Calculated properties

AlAgP$_2$S$_6$ (Fdd2, #43)
functional: r²SCAN
maximum phonon wavenumber: 617 cm^-1
phonon band center: 263 cm^-1
equivalent Debye temperature for the first phonon frequency moment: 505 K
width of the widest forbidden frequency range between phonon bands: 90 cm^-1
ZPE: 49.0 meV/atom
specific heat c$_v$ at 298 K: 0.543 kJ/(kg K)

CrPd$_3$O$_6$ (Cmmm, #65)
functional: r²SCAN
remark: has imaginary modes; may be too low, without LO-TO splitting
maximum phonon wavenumber: 731 cm^-1

MgCr2S4 (Fd-3m)
functional: r²SCAN
maximum phonon wavenumber: 413 cm^-1
highest zone-center longitudinal optical phonon frequency: 402 cm^-1
phonon band center: 258 cm^-1
equivalent Debye temperature for the first phonon frequency moment: 494 K
width of the widest forbidden frequency range between phonon bands: 14 cm^-1
ZPE: 47.9 meV/atom

Sr2Bi2O5 (Pnma)
functional: r²SCAN
maximum phonon wavenumber: 668 cm^-1
highest zone-center longitudinal optical phonon frequency: 668 cm^-1
phonon band center: 254 cm^-1
equivalent Debye temperature for the first phonon frequency moment: 488 K
width of the widest forbidden frequency range between phonon bands: 123 cm^-1
ZPE: 47.3 meV/atom

BaCaCo2F8 (P-1)
functional: r2SCAN+U
maximum phonon wavenumber: 489 cm^-1
highest zone-center longitudinal optical phonon frequency: 488 cm^-1
phonon band center: 237 cm^-1
equivalent Debye temperature for the first phonon frequency moment: 456 K
width of the widest forbidden frequency range between phonon bands: 0 cm^-1
ZPE: 44.2 meV/atom

orthorhombic Tb2TiO5
functional: r²SCAN
maximum phonon wavenumber: 883 cm^-1
highest zone-center longitudinal optical phonon frequency: 883 cm^-1
phonon band center: 349 cm^-1
equivalent Debye temperature for the first phonon frequency moment: 669 K
width of the widest forbidden frequency range between phonon bands: 55 cm^-1
ZPE: 64.9 meV/atom

W$_2$ScCuO$_8$ (P$\bar{1}$, #2)
functional: r²SCAN
maximum phonon wavenumber: 924 cm^-1
highest zone-center longitudinal optical phonon frequency: 911 cm^-1
phonon band center: 373 cm^-1
equivalent Debye temperature for the first phonon frequency moment: 716 K
width of the widest forbidden frequency range between phonon bands: 70 cm^-1
ZPE: 69.4 meV/atom

In$_2$Sc$_4$O$_9$ (P$\bar{3}$c1, #165)
functional: r²SCAN
maximum phonon wavenumber: 692 cm^-1
highest zone-center longitudinal optical phonon frequency: 692 cm^-1
phonon band center: 352 cm^-1
equivalent Debye temperature for the first phonon frequency moment: 675 K
width of the widest forbidden frequency range between phonon bands: 0 cm^-1
ZPE: 65.4 meV/atom